Calculated properties

crystal & space group & functional & remark & result \\
\hline
Fe5Ni4 & I4/mmm & DFT-r2SCAN & - & elastic modulus c$_{11}$ 336 GPa; elastic modulus c$_{12}$ 66.2 GPa; elastic modulus c$_{13}$ 164 GPa; elastic modulus c$_{33}$ 267 GPa; elastic modulus c$_{44}$ 109 GPa; elastic modulus c$_{66}$ 27.1 GPa \\
C$_7$H$_5$N$_4$Tl & C2/c & r2SCAN+rVV10 & - & elastic modulus c$_{46}$ 0.3 GPa \\
K$_3$FeS$_3$ & P2$_1$/c & r2SCAN+rVV10 & - & elastic modulus c$_{46}$ -2.3 GPa \\
Pd$_3$Cu$_2$Ag$_2$ & C2/m & DFT-r2SCAN & - & elastic modulus c$_{44}$ 76.5 GPa; elastic modulus c$_{55}$ 45.0 GPa; elastic modulus c$_{66}$ 52.9 GPa; elastic modulus c$_{15}$ -26.5 GPa; elastic modulus c$_{25}$ -5.4 GPa; elastic modulus c$_{35}$ 33.6 GPa \\
SrCuCoF$_6$ & C2 & r2SCAN+U & - & elastic modulus c$_{46}$ -10.0 GPa \\
LaRhZn & Pnma & DFT-r2SCAN & - & elastic modulus c$_{11}$ 104 GPa; elastic modulus c$_{12}$ 80.3 GPa; elastic modulus c$_{13}$ 66.0 GPa; elastic modulus c$_{22}$ 126 GPa; elastic modulus c$_{23}$ 73.8 GPa; elastic modulus c$_{33}$ 123 GPa \\
CoRuAlSi & Pmmm & DFT-r2SCAN & - & elastic modulus c$_{44}$ 142 GPa; elastic modulus c$_{55}$ 136 GPa; elastic modulus c$_{66}$ 144 GPa \\
Ca3Ni2O7 & Cmc21 & r2SCAN+U & - & elastic modulus c$_{44}$ 76.2 GPa; elastic modulus c$_{55}$ 74.5 GPa; elastic modulus c$_{66}$ 72.4 GPa \\
Sc6InS3 & P21/m & DFT-r2SCAN & - & elastic modulus c$_{46}$ 9.6 GPa \\
La$_5$In$_2$Ga & Pbam & DFT-r2SCAN & - & elastic modulus c$_{11}$ 56.4 GPa; elastic modulus c$_{12}$ 19.6 GPa; elastic modulus c$_{13}$ 36.9 GPa; elastic modulus c$_{22}$ 77.7 GPa; elastic modulus c$_{23}$ 30.7 GPa; elastic modulus c$_{33}$ 89.6 GPa \\
C$_4$H$_2$O$_4$Pb & P2$_1$/c & r2SCAN+rVV10 & - & elastic modulus c$_{46}$ 1.3 GPa \\
AgAu$_3$Zn$_2$ & Cmmm & DFT-r2SCAN & elastically unstable & elastic modulus c$_{11}$ 184 GPa; elastic modulus c$_{12}$ 75.7 GPa; elastic modulus c$_{13}$ 124 GPa; elastic modulus c$_{22}$ 186 GPa; elastic modulus c$_{23}$ 125 GPa; elastic modulus c$_{33}$ 140 GPa \\